{"compound": "Fe2BaS4", "space_group": "#182", "method": "PBEsol", "formation energy [eV per atom]": -0.86}